First-principles data

When gaseous YPh3 is calculated with PBE0-D3(BJ), the electric dipole moment is 0.36 D, the E(HOMO) is -6.58 eV, the calculated HOMO-LUMO separation is 5.01 eV, the zero-point vibrational energy is 702.9 kJ/mol, the standard absolute molar entropy, 298 K is 584 J/(mol K) and the strongest IR band position (harmonic) is 720 cm-1.
We ran RPBE ΔSCF on r²SCAN+rVV10 geometries on a surface Si atom (bonded to 3 Co and 2 Si, and to O of the adsorbate; 1.4 Å below the adsorbate-free surface's top heavy atom) beside reacted N2O (split into N2 (on Co) and O (on Si)) on bare CoSi2(111), ending in a Si-Co-Si trilayer (coverage 0.91 per nm²) (remark: its lab check passed, but had no case like this; other products may be lower) and found that its Si 2p3/2 XPS peak position on a Fermi-referenced binding-energy scale calibrated with one measured line is 99.97 eV and its EB(Si 2p3/2) − EB(substrate Si 2p3/2) is 0.47 eV.
When the surface reaction CH2C(ads) + O(ads) → CHC(ads) + OH(ads) on W(110) is calculated with rev-vdW-DF2 (remark: this method missed its lab check; a lower path, on which other bonds change too, may exist), the energy barrier measured from the isolated adsorbed reactants is 1.50 eV.
We ran r²SCAN-D4/SMD//B3LYP-D4 on the breaking of the Si-O bond in a cluster model of SiO2, Si(OSiH3)2(OH)-OSiH3, on reaction with H2F3⁻ in the aqueous phase (1 M etchant, 3 more waters treated explicitly, associative channel) (remark: this method missed its lab check) and found that its ΔGRC relative to isolated reactants (T = 25 °C) is 15.1 kJ/mol, its Gibbs activation energy ΔG‡ of TS1 measured from the separate reactants (2 H transfers with formation of the Si-F bond, 25 °C) is 39.9 kJ/mol, its ΔG of the first intermediate (adduct) vs. separated reactants at 25 °C is 25.8 kJ/mol, its ΔG(separated reactants → TS2) at 25 °C (H transfer) is 27.7 kJ/mol, its Gibbs free energy of the second intermediate (adduct) relative to the separated reactants at 25 °C is 28.3 kJ/mol and its TS3 free energy vs. free reactants (Si-O bond rupture, 25 °C) is 36.1 kJ/mol.
When sphalerite-structure ZnO:Mg (4.17 at.% of cations) (stress-free, Zn46Mg2O48 SQS supercell, one configuration) is calculated with GGA-PBEsol (remark: not checked against measurements), the energy relative to the wurtzite phase is 15.0 meV per formula unit.
When the aqueous reaction CH3C(O)OOH + Si(OH)(GeH3)(SiH3)2 → CH3COOH + Si(OH)(GeH3)(SiH3)(OSiH3) (undissociated molecules at 1 mol/L in pure water, no explicit solvent) is calculated with PBE0-D3(BJ)/SMD//B3LYP-D4 (remark: checked against only a few measurements), the ΔrG(25 °C) is -491.8 kJ/mol.
When initially bare diamond(100), with symmetric dimers (2×1), after adsorbing 23.7 F per nm² (1.01 nm² cell) is calculated with HSE06//r²SCAN+rVV10 (remark: a rebuilt layer, which a real surface needn't reach; r2SCAN+rVV10 missed its lab check on level shifts; r2SCAN+rVV10's magnetism here may be an artefact), the VBM position of the slab on the absolute vacuum scale is -9.34 eV and the conduction band minimum of the slab relative to vacuum is -5.17 eV.
We ran RPA@PBEsol//r²SCAN+rVV10 on InMe3 adsorbed on bare Si(100), with buckled dimers (p(2×2)) (associative (non-dissociative) adsorption at 0.85 nm⁻²) (remark: not checked against measurements; at best metastable, as a reacted form is lower in r2SCAN+rVV10) and found that its adsorption energy, defined as E(adsorbate/surface) − E(surface) − E(free adsorbate) is -0.50 eV.
We ran ωB97M-V//ωB97X-D3(BJ) on the gas-phase dissociation GeMe(OH)⁻ → GeMe + OH⁻ (remark: not checked against measurements) and found that its 0 K dissociation energy is 2.90 eV.
We ran CCSD(T)//ωB97X-D3(BJ) on the gas-phase dissociative ionization e⁻ + Ru(allyl)2 → Ru(allyl) + allyl⁺ + 2 e⁻ (remark: not checked against measurements; a ground state's spin is unsure) and found that its minimum energy thermochemically required for the reaction at 0 K is 11.47 eV.
We ran LDA on r²SCAN+rVV10 geometries on wurtzite Ga0.67Sc0.33N(0001) sandwiched between short-circuited Ti(0001) electrodes (thickness: 8 cation planes, alloy ordering: zigzag chains of the minority cation, electrodes: hcp Ti strained to the film, domain state: single) (remark: not checked against measurements; an electrode reconstructed; an interface reacted) and found that its Ez in the film (+z along the out-of-plane polarization) is 2.9 MV/cm.
When a Ga atom (neighbours O at 1.85, 1.88, 1.88 and 1.94 Å; nearest metal Ga at 2.89 Å; 2.43 Å from the defect) at interstitial H (charge 0; as H on metal; nearest metals Zn at 1.8 Å, Ga at 2.4 Å, Ga at 2.6 Å, Ga at 3.1 Å and Ga at 3.3 Å) in amorphous In-Ga-Zn-O (In:Ga:Zn = 1:3:2) is calculated with r²SCAN (remark: a learned potential made the glass; this method's Ga and In couplings were 30 to 70% too small in two measured radicals; the isotropic part lacks core polarization; this form is never the stable one in HSE06), the isotropic average Tr(A)/3 of the ⁶⁹Ga hyperfine tensor is -39.9 MHz, the ⁶⁹Ga principal hyperfine coupling (smallest in magnitude) is -36.3 MHz, the intermediate-magnitude ⁶⁹Ga A-tensor principal component is -41.4 MHz and the principal value of A(⁶⁹Ga) with the largest magnitude is -41.9 MHz.
We ran optB88-vdW//rev-vdW-DF2 on CN adsorbed on Ru/Si-terminated CsCl-type RuSi(110) (lateral cell area: 0.97 nm²) (remark: not checked against measurements; the surface itself rearranges) and found that its mean formation energy per adsorbate at 8.2 per nm², referenced to CH4(g), NH3(g) and H2(g) is 2.62 eV.
When an O atom (bonded to 4 In; 2.73 Å from the defect) at interstitial H (charge -1; as H on metal; nearest metals In at 1.9 Å, In at 2.3 Å, Zn at 2.6 Å, Zn at 2.9 Å and In at 3.2 Å) in a-InZnO (In:Zn = 5:1) is calculated with HSE06 on r²SCAN geometries (remark: such values missed their lab check; a learned potential made the glass; usually not the lowest form at this charge), the ¹⁷O C_Q is -2.00 MHz.
When an O atom (neighbours Ga at 1.84 Å (which has 3 O), Zn at 1.95 Å (4 O), Zn at 1.96 Å (4 O); 2.88 Å from the defect) at an O vacancy (charge +1; the missing O was bonded to 1 Ga and 2 Zn; nearest metals Ga at 1.8 Å, Zn at 2.0 Å, Zn at 2.7 Å, Zn at 2.8 Å and Zn at 2.8 Å) in a-GaZnO (Ga:Zn = 1:5) is calculated with HSE06 on r²SCAN geometries (remark: a learned potential made the glass; this form is never the stable one in HSE06), the local s spin magnetization inside the PAW sphere is 0.005 electrons and the p-orbital spin population in the atom's PAW sphere is 0.067 electrons.
We ran r²SCAN+rVV10 on the etch step *HfF2 + HF(g) → *HfF2-F + H (on 1 O) (HF splitting its H-F bond; once the site has reacted with 2 HF) on adsorbate-free m-HfO2(001) (A = 1.06 nm² per surface cell) (remark: the saddle covers only a later part of the step; the saddle may be that of another motion; the surface is metastable, as it has a lower form) and found that its zero-point vibrational energy correction to the barrier from the adsorbed state is 0.03 eV and its zero-point correction to the apparent activation barrier, measured from the separated reactants is 0.09 eV.
When the band of the rock of SiH3 bonded to Si (mixed with the motion of the slab's own bonds; 2 modes per cell) at the reacting site after the step SiH4(g) → SiH3* + H* (at the two atoms of one dimer (bare Si and bare Si)) on clean Si0.25Ge0.75(001)-2×1 (A_cell = 2.5 nm²) is calculated with r²SCAN+rVV10 (remark: not checked against measurements; this method's intensities are noisy on Si and Ge, and weak ones by twofold or more; the product may have lower forms), the infrared band strength per cell for out-of-plane polarisation is 0.7 km/mol.
We ran HSE06 on r²SCAN+rVV10 geometries on Hf0.5Zr0.5O2 in the tetragonal P42/nmc structure with Ga replacing 6.25% of the cations, charge-balanced by vacancies on 1.56% of the O sites (Hf15Zr15Ga2O63 SQS supercell, one configuration, matched to the polar phase's (111) plane at -2% biaxial strain, own lowest-energy orientation) (remark: the same calculation in r2SCAN+rVV10 missed its lab check; the monoclinic phase is strongly distorted; the tetragonal cell is distorted, and is tetragonal only on average) and found that its relative energy ΔE (vs. monoclinic film) is 2.5 meV per formula unit.
When an O atom (bonded to 5 Hf at 2.10 to 2.71 Å; 4.4 Å from the defect's centre; 4.7 Å into the amorphous HfO2 from the interface) at an O vacancy (charge +2; 2.1 Å into the amorphous HfO2 from the interface) in a stack of HfO2 (amorphous) on MoS2 (monolayer) is calculated with HSE06 ΔSCF on HSE06+D3(BJ) geometries (remark: atoms' shifts narrowly missed their lab check; one small model of the interface), the O 1s core-level shift with respect to the mean binding energy in the interior of a-HfO2 without the defect is 0.16 eV.
When an unsupported 8-cation-layer Hf0.5Zr0.5O2 (-101) slab cleaved from the monoclinic P21/c phase (alternating Hf/Zr layers, coverage of 3 NH3 per 35 Å² surface cell on each side) is calculated with r²SCAN+rVV10 (remark: not checked against measurements), the longitudinal surface stress along the 5.21 Å edge of the surface cell (negative if compressive) is 1.43 N/m, the surface stress σs perpendicular to the 5.21 Å cell vector (negative if compressive) is 1.68 N/m and the shear surface stress along the 5.21 Å cell edge (absolute value) is 0.01 N/m.
We ran r²SCAN+SOC + Boltzmann transport with a constant mean free path on Mn5Si3-type Y5Si3 (relaxed using the r2SCAN functional) (remark: not checked against measurements) and found that its orbital MR (B ⊥ I, Bλ = 100 T nm, three-axis average) is 2.1 %, its orbital MR (B ⊥ I, Bλ = 1000 T nm, three-axis average) is 37 %, its orbital Δρ∥/ρ0 averaged over three axes at Bℓ = 100 T·nm is 0.72 % and its orbital Δρ∥/ρ0 averaged over three axes at Bℓ = 1000 T·nm is 9.9 %.
When (Sc, Ta):ZrO2, antipolar orthorhombic Pbca, Sc/(all cations) = 12.5%, Ta/(all cations) = 12.5% (stress-free, Zr24Sc4Ta4O64 SQS supercell, one configuration) is calculated with LDA (remark: not checked against measurements), the pseudocubic lattice parameter, shortest axis is 4.953 Å, the intermediate axis length of the pseudocubic unit cell is 5.005 Å and the longest pseudocubic lattice parameter is 5.180 Å.
We ran transition-state theory on r²SCAN+rVV10 on H2O adsorbed on a full inhibitor layer of acetylacetone (enol) (bound by Hacac + OH* → C5H7O2* + H2O; 2.0 per nm²) on amorphous TiO2 surface bearing 4.1 OH groups per nm² (1.46 nm² supercell, gas pressure 10 Pa) (remark: this method missed its lab check on layers' densities and losses; one patch of a glass that a learned potential made) and found that its log10(θ) at adsorption-desorption equilibrium for the intact molecule, 250 °C, reactions ignored is -5.4.
We ran ωB97M-V/SMD//B3LYP-D4 with no outer waters on the aqueous conversion of [Ta(O2)(OH)3(H2O)2] (distorted pentagonal bipyramidal, singlet, ligand bound by 2 O) to [Ta(O2)(OH)3(H2O)] (octahedral, singlet, ligand bound by 2 O) (balanced by liquid water; ligand, in any protonation state: peroxide) (remark: not checked against measurements) and found that its standard Gibbs energy change at 25 °C is 9.9 kJ/mol.